Computed values

- amorphous InGaZnO₄, Zn atom (bonded to 4 O; 2.78 Å from the defect) at an O vacancy holding one H (charge +1; as H on metal; the missing O was bonded to 1 Ga and 2 Zn; nearest metals Zn at 1.9 Å, Zn at 2.1 Å, Ga at 2.1 Å, Zn at 2.8 Å and In at 3.3 Å): HSE06 on r2SCAN geometries (remark: such values missed their lab check; a learned potential made the glass; includes a lasting rearrangement of the glass) ⁶⁷Zn NQCC (C_Q) 8.5 MHz
- amorphous InZnO_x (In/Zn = 1/3), Zn atom (bonded to 4 O; 3.58 Å from the defect) (the higher in coupling of 2 such) at interstitial H (charge -1; as H on metal; nearest metals Zn at 1.7 Å, Zn at 1.7 Å, Zn at 2.6 Å, Zn at 2.6 Å and Zn at 2.7 Å): LAK on r2SCAN geometries (remark: such values missed their lab check; a learned potential made the glass; usually not the lowest form at this charge) ⁶⁷Zn NQCC (C_Q) -14.5 MHz
- amorphous In-Ga-Zn oxide (In:Ga:Zn = 3:1:2), Zn atom (bonded to 4 O; 3.78 Å from the defect) at interstitial H (charge +1; as a hydroxyl; nearest metals Zn at 2.5 Å, In at 2.7 Å, Ga at 2.8 Å, Ga at 3.0 Å and In at 3.1 Å): LAK on r2SCAN geometries (remark: such values missed their lab check; a learned potential made the glass; the structure isn't a minimum in HSE06; the sign means little, as η is near 1) ⁶⁷Zn NQCC (C_Q) -18.4 MHz
- amorphous oxide with a metal composition of In:Ga:Zn = 4:2:3, Zn atom (bonded to 4 O; to 5 O without the defect; 3.41 Å from the defect) at an O vacancy (charge +2; the missing O was bonded to 2 In and 1 Zn; nearest metals Zn at 2.0 Å, In at 2.4 Å, In at 2.6 Å, In at 3.1 Å and Zn at 3.1 Å): HSE06 on r2SCAN geometries (remark: such values missed their lab check; a learned potential made the glass) ⁶⁷Zn NQCC (C_Q) 19.5 MHz
- amorphous oxide with a metal composition of In:Ga:Zn = 1:1:4, Zn atom (bonded to 5 O; to 4 O without the defect; 3.79 Å from the defect) at an O vacancy holding one H (charge -1; as H on metal; the missing O was bonded to 1 In and 3 Zn; nearest metals Ga at 1.5 Å, In at 1.8 Å, Zn at 2.5 Å, Zn at 2.6 Å and Zn at 3.3 Å): r2SCAN (remark: such values missed their lab check; a learned potential made the glass; metals trap two of the electrons, and in HSE06 such forms are almost never as stable as charge +1) ⁶⁷Zn NQCC (C_Q) 15.7 MHz, quadrupolar asymmetry 0.52
- amorphous Ga-Zn oxide (Ga:Zn = 1:1), Zn atom (bonded to 4 O at 1.87 to 2.07 Å), defect-free, quenched sample 2: HSE06 on r2SCAN geometries (remark: such values missed their lab check; a learned potential made the glass) ⁶⁷Zn NQCC (C_Q) -23.9 MHz
- amorphous oxide with a metal composition of In:Ga:Zn = 5:1:6, Zn atom (bonded to 4 O; 3.45 Å from the defect) at interstitial H (charge +1; as a hydroxyl; nearest metals In at 2.6 Å, In at 2.6 Å, In at 2.7 Å, In at 2.8 Å and Zn at 3.5 Å): HSE06 on r2SCAN geometries (remark: such values missed their lab check; a learned potential made the glass; includes a lasting rearrangement of the glass) ⁶⁷Zn NQCC (C_Q) 17.2 MHz
- amorphous oxide with a metal composition of In:Ga:Zn = 1:1:2, Zn atom (bonded to 4 O; 3.05 Å from the defect) at interstitial H (charge -1; as H on metal; nearest metals Zn at 1.7 Å, Ga at 1.7 Å, Zn at 2.9 Å, Zn at 3.0 Å and In at 3.3 Å): LAK on r2SCAN geometries (remark: such values missed their lab check; a learned potential made the glass; usually not the lowest form at this charge; includes a lasting rearrangement of the glass) ⁶⁷Zn NQCC (C_Q) 33.6 MHz
- amorphous oxide with a metal composition of In:Ga:Zn = 1:3:6, Zn atom (bonded to 5 O; to 4 O without the defect; 2.60 Å from the defect) at interstitial H (charge -1; as a hydroxyl; nearest metals Zn at 2.4 Å, Zn at 2.4 Å, Zn at 2.6 Å, Ga at 2.7 Å and Ga at 2.8 Å): HSE06 on r2SCAN geometries (remark: such values missed their lab check; a learned potential made the glass; metals trap two of the electrons, and in HSE06 such forms are almost never as stable as charge +1; includes a lasting rearrangement of the glass) ⁶⁷Zn NQCC (C_Q) -12.2 MHz
- amorphous In-Zn oxide (In:Zn = 1:1), Zn atom (bonded to 4 O; 3.87 Å from the defect) at interstitial H (charge +1; as a hydroxyl; nearest metals Zn at 2.4 Å, In at 2.5 Å, Zn at 2.6 Å, In at 2.7 Å and Zn at 2.7 Å): HSE06 on r2SCAN geometries (remark: such values missed their lab check; a learned potential made the glass; includes a lasting rearrangement of the glass) ⁶⁷Zn NQCC (C_Q) -13.6 MHz
- amorphous oxide with a metal composition of In:Ga:Zn = 2:1:1, Zn atom (bonded to 4 O at 1.94 to 2.09 Å), quenched sample no. 5, free of defects: LAK on r2SCAN geometries (remark: such values missed their lab check; a learned potential made the glass) ⁶⁷Zn NQCC (C_Q) 21.1 MHz
- amorphous Ga-Zn oxide (Ga:Zn = 1:5), Zn atom (bonded to 4 O; 3.64 Å from the defect) at an O vacancy (charge 0; the missing O was bonded to 2 Ga and 1 Zn; nearest metals Ga at 1.4 Å, Ga at 1.6 Å, Zn at 1.7 Å, Zn at 3.3 Å and Zn at 3.4 Å): r2SCAN (remark: such values missed their lab check; a learned potential made the glass) ⁶⁷Zn NQCC (C_Q) 21.5 MHz, quadrupolar asymmetry 0.52
- amorphous oxide with a metal composition of In:Ga:Zn = 1:2:1, Zn atom (bonded to 4 O at 1.95 to 1.98 Å), quenched sample no. 1, free of defects: r2SCAN with semicore states (remark: such values missed their lab check; a learned potential made the glass) ⁶⁷Zn NQCC (C_Q) -7.2 MHz
- amorphous oxide with a metal composition of In:Ga:Zn = 1:4:1, Zn atom (bonded to 4 O; 3.51 Å from the defect) at interstitial H (charge -1; as H on metal; nearest metals Ga at 1.6 Å, Ga at 2.5 Å, In at 2.7 Å, Ga at 2.9 Å and Ga at 3.4 Å): LAK on r2SCAN geometries (remark: such values missed their lab check; a learned potential made the glass; usually not the lowest form at this charge) ⁶⁷Zn NQCC (C_Q) -26.5 MHz
- amorphous oxide with a metal composition of In:Ga:Zn = 4:1:1, Zn atom (bonded to 5 O; to 4 O without the defect; 2.82 Å from the defect) at interstitial H (charge +1; as a hydroxyl; nearest metals Zn at 2.2 Å, Zn at 2.3 Å, In at 2.7 Å, In at 2.7 Å and In at 2.8 Å): LAK on r2SCAN geometries (remark: such values missed their lab check; a learned potential made the glass; includes a lasting rearrangement of the glass) ⁶⁷Zn NQCC (C_Q) 15.6 MHz